[HSEsol] Cs2TeCl4Br2 (I4/mmm), (100) face, 11.3 Å film (remark: doubtful: it includes the strain energy of another functional's geometry): surface energy σ = 0.08 J/m2
[HSE06 hybrid DFT] Ba2TbNbO6 (I4/m), (100) surface, 8.9 Å film (remark: doubtful: it includes the strain energy of another functional's geometry): surface energy σ = 1.01 J/m2
[r2SCAN+SOC] IrSb (P63/mmc), (11-20) face, 10.0 Å film (remark: doubtful: it includes the strain energy of another functional's geometry): surface energy σ = 1.15 J/m2
[optB88-vdW] Sc2TiZn6 (P6/mmm), (10-10) surface, 19.2 Å film (remark: doubtful: it includes the strain energy of another functional's geometry): surface energy σ = 1.94 J/m2
[r2SCAN+SOC] La3RhAg2In3 (P-62m), (10-10) surface, 6.5 Å film (remark: doubtful: it includes the strain energy of another functional's geometry): surface energy σ = 0.89 J/m2
[HSE06 hybrid DFT] Ag2S (P212121), (001) face, 3.5 Å film (remark: doubtful: it includes the strain energy of another functional's geometry): surface energy σ = 0.29 J/m2
[r2SCAN meta-GGA] BeZn4S3Te2 (R3m), (11-20) surface, 7.9 Å film: surface energy σ = 0.16 J/m2
[DFT (PBEsol)] TaWN2 (Cmc21), (110) face, 12.2 Å film: surface energy σ = 2.51 J/m2
[DFT (PBEsol)] La2CoSi (R3m), (11-20) face, 6.1 Å film: surface energy σ = 1.09 J/m2
[r2SCAN+SOC] Hf2AlB6 (P6/mmm), (10-10) surface, 13.9 Å film (remark: doubtful: it includes the strain energy of another functional's geometry): surface energy σ = 3.37 J/m2
[r2SCAN meta-GGA] Mg3Si2 (P43212), (100) surface, 10.4 Å film: surface energy σ = 0.72 J/m2
[HISS] AgSnMnTe3 (P21/m), (010) face, 8.1 Å film (remark: doubtful: it includes the strain energy of another functional's geometry): surface energy σ = 0.23 J/m2
[vdW-DF3-opt2] ZnPbF6 (R-3), (10-10) face, 7.6 Å film (remark: doubtful: it includes the strain energy of another functional's geometry): surface energy σ = 0.68 J/m2
[HSE06 hybrid DFT] SnSi3C (Imm2), (010) surface, 5.6 Å film (remark: doubtful: it includes the strain energy of another functional's geometry): surface energy σ = 1.35 J/m2
[N12-SX] MgBe2Zn2S5 (R3m), (11-20) surface, 3.7 Å film (remark: doubtful: it includes the strain energy of another functional's geometry): surface energy σ = 0.29 J/m2
[TM] Ag4Cu3 (C2/m), (100) surface, 9.4 Å film (remark: doubtful: it includes the strain energy of another functional's geometry): surface energy σ = 1.50 J/m2
[MACE-MPA-0 (machine-learned potential)] BiVO4 (Pbcn), (010) face, 11.9 Å film: surface energy σ = 0.24 J/m2
[BEEF-vdW] Ba3MgGe2 (Ibam), (100) face, 11.5 Å film (remark: doubtful: it includes the strain energy of another functional's geometry): surface energy σ = 0.60 J/m2
[r2SCAN meta-GGA] YPdAuIn (F-43m), (110) surface, 9.6 Å film: surface energy σ = 1.05 J/m2
[DFT (PBEsol)] Ta6W5Ru (Immm), (001) face, 6.8 Å film: surface energy σ = 3.43 J/m2
[r2SCAN meta-GGA] Pd4P (I41/a), (001) face, 5.6 Å film: surface energy σ = 1.55 J/m2
[HSE06 hybrid DFT] HfTa2NbC4 (R3m), (11-20) face, 4.8 Å film (remark: doubtful: it includes the strain energy of another functional's geometry): surface energy σ = 3.79 J/m2
[BLYP] MgHfZrZn (P4mm), (110) surface, 4.4 Å film (remark: doubtful: it includes the strain energy of another functional's geometry): surface energy σ = 1.11 J/m2
[r2SCAN meta-GGA] double perovskite Sc2MnNiO6, (010) face, 5.3 Å film (remark: not the ground state): surface energy σ = 1.68 J/m2